Simulation summary

Calculations on the reaction O-[C3H9Si]* + WCl5 → O-WCl4* + [C3H9Si]Cl at a full inhibitor layer of (dimethylamino)trimethylsilane (bound by SiMe3(NMe2) + H* → SiC3H9* + C2H7N; 2.8 per nm²), less one molecule per cell, on amorphous SiO2 surface bearing 4.1 OH groups per nm² (A = 1.45 nm² per cell) with r²SCAN+rVV10 (remark: an unconfirmed saddle; one patch of a glass that a learned potential made; the slab has a lower form) yield a d(Si–Cl) of the reacting pair at the TS of 3.75 Å, a d(W–O) of the reacting pair at the TS of 1.99 Å, a d(Si–O) of the reacting pair at the TS of 2.76 Å and a d(W–Cl) of the reacting pair at the TS of 2.37 Å.